r2SCAN+D3(BJ) run on β-GaSe (space group P63/mmc), Co substituting for Se, 1 in 16 finished: energy of substitution = 4.3 eV
DFT (r2SCAN) run on Mo9Pt2Ag (space group P2/m), W atom occupying a Mo lattice site (WMo) (site 2 of 4), substituted fraction x = 1/18 finished: energy of substitution = 0.2 eV
optPBE-vdW run on TiPt4Ni3Si8 (space group Pm), Au atom occupying a Pt lattice site (AuPt) (site 2 of 4), substituted fraction x = 1/8 (remark: doubtful: it includes the strain energy of another functional's geometry) finished: energy of substitution = 1.6 eV
r2SCAN+rVV10 run on Au3Cu2 (space group I4/mmm), Pt substituting for Cu, 1 in 10 (remark: doubtful: it includes the strain energy of another functional's geometry) finished: energy of substitution = 0.1 eV
DFT (r2SCAN) run on MnPd14Cu (space group P4/mmm), Pt atom occupying a Pd lattice site (PtPd) (site 4 of 5), substituted fraction x = 1/28 finished: energy of substitution = -0.2 eV
optPBE-vdW run on FeIr4Co3 (space group C2/m), Ni atom occupying an Ir lattice site (NiIr), substituted fraction x = 1/16 (remark: doubtful: it includes the strain energy of another functional's geometry) finished: energy of substitution = 0.3 eV
r2SCAN+rVV10 run on Ru2RhCo2Al5 (space group P1), Pt atom occupying a Co lattice site (PtCo) (14-fold site), substituted fraction x = 1/6 finished: energy of substitution = -1.5 eV
OFR2 run on VRh3 (space group Pm-3m), Sb substituting for Rh, 1 in 24 (remark: doubtful: it includes the strain energy of another functional's geometry) finished: energy of substitution = 0.3 eV
DFT (r2SCAN) run on BaScAs (space group P4/nmm), Sb atom occupying an As lattice site (SbAs), substituted fraction x = 1/8 finished: energy of substitution = 0.6 eV
MACE-MPA-0 (machine-learned potential) run on BaPbHf2O6 (space group Amm2), Zr atom occupying a Hf lattice site (ZrHf), substituted fraction x = 1/6 finished: energy of substitution = 0.7 eV
PET-OMAD-S (machine-learned potential) run on La2Pd3ZnSn4 (space group C222), Pt atom occupying a Pd lattice site (PtPd) (5-fold site), substituted fraction x = 1/9 finished: energy of substitution = -0.2 eV
DFT-PBEsol run on Ca2Au3Bi (space group P6/mmm), Zr atom occupying a Ca lattice site (ZrCa) (next to 12 Au and 2 Ca), substituted fraction x = 1/12 (remark: doubtful) finished: energy of substitution = 0.6 eV